First-principles data

tetragonal Al2O2Te (I4/mmm)
functional: vdW-DF-cx
density of states N(E) averaged over approximately E_F ± 0.2 eV: 0.305 states/eV per atom

trigonal Hg8S4SeTe3 (P3m1)
functional: PBE+D3(BJ)
calculated band gap E_g: 0.00 eV

triclinic NbO8Si2Zr (P1), lattice parameters set to ZrTiSi2O8 values
functional: GGA-PBE
average nearest-neighbor distance: 1.699 Å
⟨d_NN⟩ (Nb site, 4-fold coordination): 1.909 Å

orthorhombic Ba2HfO9SrTi2 (Cmmm), +2% (001) biaxial strain
functional: r²SCAN
mean biaxial stress (tension positive): 6.655 GPa

rhombohedral GeO6Ti2Zn (R3)
functional: PBEsol+U
hole effective mass (harmonic mean over directions): 3.784 m0

tetragonal intermetallic RuIn3 (P4_2/mnm), uniaxially strained by +3% along [110]
functional: HSE06@PBE
calculated E_g^dir: 0.921 eV

cubic CdTe, uniaxially strained by -0.8% along [001]
functional: Stillinger-Weber (force field)
total energy per atom referenced to zero strain: 0.222 meV atom⁻¹
σ (uniaxial, tension positive): -0.257 GPa

rhombohedral lead zinc telluride (PbZnTe2) (R-3m), lattice parameters set to PbCdTe2 values
functional: WC
remark: doubtful
density of states N(E) averaged over approximately E_F ± 0.2 eV: 0.170 states/eV per atom

monoclinic tantalum niobium phosphide (TaNb2P3) (Cm)
functional: MACE-MPA-0+D3(BJ) (machine-learned potential)
lowest zone-center optical phonon frequency (negative if imaginary): 100.4 cm^-1

triclinic B2ClLaO4 (P-1)
functional: GGA-PBEsol
longest La bond length in the first coordination shell: 2.700 Å

trigonal lithium copper iodide (Li2CuI3) (P-3m1)
functional: GGA-PBEsol
effective mass of electrons: 0.47 m0

monoclinic Ge2NbSi4W2 (C2/m)
functional: LDA
density of states N(E) averaged over approximately E_F ± 0.2 eV: 0.289 states/eV per atom